Computed values

Formula & Symmetry & Case & Theory & Remark & Result \\
\hline
amorphous SiO2 with 4.1 OH per nm² & - & reaction O-[C4H12NSi]* + AlMe3 → O-AlMe2* + [C4H12NSi]Me (AlMe3 = trimethylaluminium) at a full inhibitor layer of bis(dimethylamino)dimethylsilane (bound by SiMe2(NMe2)2 + H* → SiC4H12N* + C2H7N; 2.1 per nm²), less one molecule per cell,, 1.45 nm² cell, gas at 10 Pa & transition-state theory on optB88-vdW//r²SCAN+rVV10 & not checked against measurements; one patch of a glass that a learned potential made; the reference layer relaxed to a lower form; the slab has a lower form; with estimated vibrations & log10 of the net rate per site in s⁻¹, ignoring competing reactions (150 °C) -11.6; log10 of the net rate per site in s⁻¹, ignoring competing reactions (250 °C) -9.2; log10 of the net rate per site in s⁻¹, ignoring competing reactions (350 °C) -7.8 \\
Mg-Zr codoped zincblende GaN with 8.33% and 8.33% of the cations replaced, respectively & - & zero external stress, random alloy modelled by one Ga$_{40}$Mg$_{4}$Zr$_{4}$N$_{48}$ SQS & r²SCAN+rVV10 & not checked against measurements & energy relative to the wurtzite phase 20.0 meV per formula unit \\
gas-phase dissociation MoH2Cl4⁻ (rearranged) → MoHCl4⁻ + H & - & - & ωB97M-V//ωB97X-D3(BJ) & not checked against measurements; unsure, as CCSD(T) disagrees & dissociation energy at 0 K 2.09 eV \\
polar orthorhombic (Pca21) Hf0.25Zr0.75O2 with Ba on 6.25% of the cation sites and compensating vacancies on 3.12% of the O sites & - & stress-free, one quasi-random Zr23Hf7Ba2O62 cell, single domain, axis 1 the long one and 3 along the polarization as counted from fluorite & r²SCAN+rVV10 & - & clamped-ion piezoelectric constant e33 0.55 C/m²; internal-strain part of the piezoelectric constant e33 -2.20 C/m²; clamped-ion elastic constant C33 398 GPa \\
tricarbonyl(1,3-cyclohexadiene)ruthenium adsorbed on W(110), with half a layer of O in threefold hollows (2×1) & - & adsorbed without dissociation, 0.88/nm² & r²SCAN+rVV10 & a bond of the surface opens & deformation energy of the surface 1.13 eV; deformation energy of the adsorbate 3.22 eV; interaction energy of the deformed adsorbate and surface -6.99 eV; nonlocal dispersion term of the adsorption energy -1.15 eV \\
gas-phase reaction AlH2(tBu) → AlH3 + Me2C=CH2 & - & - & transition-state theory on PBE0-D3(BJ) & not checked against measurements & log10 of the high-pressure rate constant in s⁻¹ (200 °C) 0.3; log10 of the high-pressure rate constant in s⁻¹ (300 °C) 2.5; log10 of the high-pressure rate constant in s⁻¹ (400 °C) 4.0 \\
titanium silicide TiSi & Pnma, no. 62 & migration of the F interstitial, fastest diffusion direction [010], 1 bar F$_{2}$, dilute limit assumed, compound formation neglected & RPBE + harmonic transition-state theory on rescaled r²SCAN geometries and vibrations & not checked against measurements & log10 of the permeability in atoms/(m s) (100 °C) 8.6; log10 of the permeability in atoms/(m s) (400 °C) 12.7; log10 of the permeability in atoms/(m s) (800 °C) 14.6 \\
Mo(NH)F$_{3}$* → Mo(NH)F$_{2}$* + F* on the Mo/N-terminated β-Mo$_{2}$N(001) surface & - & - & optB88-vdW//rev-vdW-DF2 & the same calculation in rev-vdW-DF2 missed its lab check & activation barrier from the adsorbed reactant 1.05 eV \\
Si(111) capped by a monolayer of H, one on each topmost Si & - & etch step (*Si)3SiH + HCl(g) → (*Si)2SiHCl + *SiH (HCl breaking the Si-Si back bond), surface unit cell of 1.15 nm² & RPBE//r²SCAN+rVV10 & r2SCAN+rVV10 missed its lab check on barriers & activation barrier (from the adsorbed state) 1.99 eV; transition-state energy (relative to the separated reactants) 2.03 eV; reverse barrier 1.49 eV; overall barrier (largest rise from any state to a later one) 2.03 eV \\
AlN(0001) with 75% of the surface Al atoms bearing NH$_{2}$ and 25% bearing NH$_{3}$ & - & reaction NH2* + EtOH → OEt* + NH3 (EtOH = ethanol), 1.00 nm² surface unit cell & ωB97M-V//r²SCAN+rVV10 & not checked against measurements; the polar slab has an unscreened field & reaction energy (from the separated reactants to the separated products) -0.64 eV \\
gas-phase ion-pair formation e⁻ + SiMe(CF3) → Si(CF3)⁺ (rearranged) + CH3⁻ + e⁻ & - & - & r²SCAN-D4//ωB97X-D3(BJ) & not checked against measurements & thermochemical threshold energy at 0 K 9.94 eV \\
organosilicate glass (SiCOH) with 25% of the bridging O atoms replaced by CH$_{2}$ (Si$_{32}$C$_{16}$O$_{48}$H$_{32}$ supercell) & - & reaction Si-O + HCl → Si-Cl + H-O of one molecule with one Si-O bond, for one 1.63 Å Si–O bond selected for low transition-state energy, attacked Si coordinated by 3 O and 1 C, leaving O by 2 Si, Si–O–Si angle 130° & r²SCAN+rVV10 & the glass is a bond-switching model; rough, as the saddle's unstable mode wasn't resolved; the attacked bond doesn't fully break & zero-point correction to the transition-state energy (relative to the free gas and the empty glass) 0.10 eV \\
wz-AlN with a cation-site In concentration of 16.7% & - & zero external stress, random alloy modelled by one Al$_{40}$In$_{8}$N$_{48}$ SQS & r²SCAN+rVV10 & - & density 4.156 g/cm³; effective polar phonon frequency (perpendicular to c) 631 cm-1; effective polar phonon frequency (along c) 583 cm-1 \\
clean (0001) facet of Ru & - & reaction MoCl5 → MoCl5* (between the inhibitors) at a full inhibitor layer of acetylacetone (enol) (bound by Hacac → C5H7O2* + ½ H2; 2.5 per nm²), 1.57 nm² surface unit cell & optB88-vdW//r²SCAN+rVV10 & not checked against measurements; its electronic state is in doubt; the inhibitors move aside, over an unknown barrier & reaction energy (from the separated reactants to the adsorbed products) -3.31 eV \\
RuAl(001)/BaTiO$_{3}$(001)/RuAl(001) capacitor (P4mm film, Ru-terminated electrodes) under short-circuit boundary conditions & - & 16 cation planes thick, ending in TiO2 below and BaO above, CsCl-type RuAl strained to fit the film, abrupt single-domain model, polarized away from the top interface, planes counted from the interface that the polarization points away from & r²SCAN+rVV10 & not checked against measurements; the electrode is strained by up to 5.9% & density of states at the Fermi level in cation plane 13 0.00071 per eV per cation; density of states at the Fermi level in cation plane 14 0.049 per eV per cation; density of states at the Fermi level in cation plane 15 0.015 per eV per cation; density of states at the Fermi level in cation plane 16 0.16 per eV per cation \\
otherwise clean 2×1-reconstructed Ge(001) under an in-plane strain of +1.5% & - & reaction H* + H* → H2(g) (recombinative desorption) at neighbouring atoms of two dimers in one row (Ge-H and Ge-H), surface cell area 2.64 nm² & transition-state theory on rev-vdW-DF2//r²SCAN+rVV10 & r2SCAN+rVV10 missed its lab check on barriers & log10 of the rate constant of crossing the barrier in s⁻¹ (300 °C) 2.6; log10 of the rate constant of crossing the barrier in s⁻¹ (400 °C) 4.2; log10 of the rate constant of crossing the barrier in s⁻¹ (500 °C) 5.4 \\
Si$_{0.5}$Ge$_{0.5}$(100)-(2×1) with one H per dimer atom & - & etch step (*Ge)2(*SiH)GeH + HF(g) + HF(g) → (*Ge)2(*SiH)GeF + HF(g) + H2(g) (HF replacing H, with a second HF as the proton's relay), surface unit cell of 1.22 nm² & rev-vdW-DF2//r²SCAN+rVV10 & not checked against measurements; one random arrangement of the alloy & co-adsorption energy of both molecules before reaction (negative if bound) -0.51 eV; reaction energy (from the separated reactants to the separated products) -0.40 eV; reaction energy (from the separated reactants to the adsorbed products, before desorption) -0.88 eV; desorption energy of both gaseous products 0.48 eV \\
hexafluorobutadiene adsorbed on θ-TaN(0001), with a full layer of NH in the places of the next N & - & adsorbed without dissociation, 1.12/nm² & r²SCAN+rVV10 & an idealized termination & net Bader charge on the adsorbate -0.04 e; work function change on adsorption 0.01 eV \\
aluminum oxide Al$_{2}$O$_{3}$ & - & lattice Al atom given an initial recoil energy, corundum structure, PKA coordinated by 6 O, 190-atom supercell, T = 0 K, recoil away from a neighbor about 3° off that bond axis, 14° from the direction to a bonded neighbor, 61° from the c axis, impact parameter 0.5 Å with the O atom 1.9 Å ahead, single trajectory at a PKA energy of 29.7 eV & r²SCAN molecular dynamics & - & time of the highest potential energy 59.2 fs; distance of the struck atom from its site (at the highest potential energy) 1.76 Å; closest Al-Al approach in the cell 2.10 Å; closest Al-O approach in the cell 1.23 Å; closest O-O approach in the cell 1.31 Å \\
low-density amorphous structure of InGaZnO$_{4}$ at 5.24 grams per cubic centimetre & - & O atom (bonded to 1 In, 1 Ga and 2 Zn; 2.53 Å from the defect) at an O vacancy holding one H (charge +1; as H on metal; the missing O was bonded to 2 Ga and 1 Zn; nearest metals Ga at 1.8 Å, Zn at 2.0 Å, Ga at 2.7 Å, Zn at 3.1 Å and Zn at 3.6 Å) & DFT (r2SCAN) & not checked against measurements; a learned potential made the glass; without the cell's charged background, about 0.2 eV higher per unit of positive charge; with the core hole its sign may differ & initial-state O 1s binding-energy shift (relative to its element's mean in the defect-free film) 0.56 eV; initial-state O 1s binding-energy shift (relative to the same atom without the defect) 0.44 eV \\
amorphous oxide with a metal composition of In:Ga:Zn = 2:1:3 & - & In atom (bonded to 5 O; 3.24 Å from the defect) at an O vacancy holding one H (charge -1; as H on metal; the missing O was bonded to 2 In and 2 Zn; nearest metals Zn at 1.9 Å, In at 1.9 Å, Zn at 2.3 Å, In at 2.6 Å and Zn at 3.7 Å) & HSE06 on r²SCAN geometries & such values missed their lab check, which had only other elements; a learned potential made the glass; it may ionize in a larger cell; metals trap two of the electrons, and in HSE06 such forms are almost never as stable as charge +1 & quadrupole coupling C_Q of ¹¹⁵In -304 MHz \\
a free-standing (010) film of 6 cation layers cut from polar orthorhombic (Pca21) Hf0.5Zr0.5O2 & - & polar axis c, Hf and Zr in alternate planes, with 4 H2O taken up on each face per 27 Å² cell & PBEsol on r²SCAN+rVV10 geometries & the same calculation in r2SCAN+rVV10 missed its lab check & surface energy (mean of both faces, relative to the crystal and free H2O at 0 K) -1.04 J/m²; energy change from the bare film (per H2O taken up, negative if favorable) -1.181 eV \\
NiCl$_{2}$* + SiCl$_{3}$* -> NiCl* + SiCl$_{4}$* on Si-terminated NiSi$_{2}$ (111) & - & - & harmonic transition-state theory on r²SCAN+rVV10//rev-vdW-DF2 & the same calculation in rev-vdW-DF2 missed its lab check on barriers; a lower minimum lies just before the saddle; only an estimate, as no saddle converged; further bonds break past the saddle & log10 of the forward rate constant in s⁻¹ (200 °C, per site at unit coverages) 5.0; log10 of the forward rate constant in s⁻¹ (300 °C, per site at unit coverages) 6.1; log10 of the forward rate constant in s⁻¹ (400 °C, per site at unit coverages) 6.9 \\
gaseous WF2 & - & name: tungsten difluoride & r²SCAN-D4//ωB97X-D3(BJ) & the singlet is spin-contaminated, so the true gap is probably about twice this; a ground state's spin is unsure & electronic energy of the singlet relative to the triplet -0.13 eV \\